Computed values

## amorphous InGaZnO4 (cooled at 270 K/ps), O vacancy (charge +1)
r²SCAN results
remark: not checked against measurements; a learned potential made the glass; such forms are almost never the stable ones; some sites may ionize in a larger cell; some sites aren't minima in HSE06; some sites ionize in HSE06
standard deviation of the whole ESR pattern from In, Ga and H hyperfine splittings (mean over 26 sites): 191.0 mT
standard deviation of the whole ESR pattern from In, Ga and H hyperfine splittings (lowest of 26 sites): 11.6 mT
standard deviation of the whole ESR pattern from In, Ga and H hyperfine splittings (highest of 26 sites): 524.8 mT
scatter (1σ) of the standard deviation of the whole ESR pattern from In, Ga and H hyperfine splittings (over 26 sites): 148.7 mT

## alpha-quartz SiO2 [P3221], F on O's site next to F on O's site, charge -1, spin 1/2, about C1 symmetry, nucleus: O with 2 Si at 1.59 to 1.68 Å, 3.71 Å from the atom with the most spin
HSE06 results
remark: this charge is never the stable one
principal ¹⁷O hyperfine value (smallest in size): -40.0 MHz
principal ¹⁷O hyperfine value (middle in size): -41.1 MHz
principal ¹⁷O hyperfine value (largest in size): -65.0 MHz
core-polarization part of the isotropic ¹⁷O hyperfine coupling: 5.66 MHz